Computed values

| formula | symmetry | case | theory | result |
|---|---|---|---|---|
| Hf1 N2 V1 | P-6 | - | LDA | DOS near EF (about ±0.4 eV) 0.623 states/eV per atom |
| Ca1 Cs1 H6 Ir1 | F-43m | - | r²SCAN+SOC | E_f -0.45 eV/atom |
| Cs2KNaOAt2 | Immm | - | HSE06 | incompressibility 11 GPa |
| Hf3 O1 Ta1 | Pm-3m | +4.5% uniaxial strain along [110] | HISS+SOC | theoretical Eg 0.00 eV |
| Ir1 Mn2 Rh3 Ta2 | Fmmm | - | PBEsol+DMFT | largest persistent d-electron local moment in the paramagnet 2.518 μB; largest equal-time local magnetic moment of any d shell 2.985 μB |
| Hf1 Li2 O6 W1 | R-3 | - | HSE06 | theoretical minimum direct band gap 4.584 eV; hole effective mass mh* harmonically averaged over directions 1.760 m₀; Hill shear modulus 96.71 GPa; aggregate Young's modulus Y (VRH) 238.2 GPa; C11 271.4 GPa; C12 51.64 GPa |
| LiTiRuBi | F-43m | - | PET-OMat-S+D3(BJ) (machine-learned potential) | incompressibility 134 GPa |
| Ga2 La1 Rh3 | P6/mmm | - | rev-vdW-DF2 | E_f -0.79 eV/atom |
| Si1 V1 | Pnma | - | r²SCAN-L | DOS near EF (about ±0.2 eV) 0.833 states/eV per atom |
| Hg2 I2 Sb1 | P-1 | - | PET-OMat-S+D3(BJ) (machine-learned potential) | incompressibility 16 GPa |
| Cl5 Cs1 Ga1 K1 | Imm2 | - | r²SCAN | K–neighbour distance averaged over the 10 closest atoms 3.572 angstrom |
| S3 Se1 Sr5 Te1 | Cm | - | PBEsol | volume 29.0 Å^3/atom |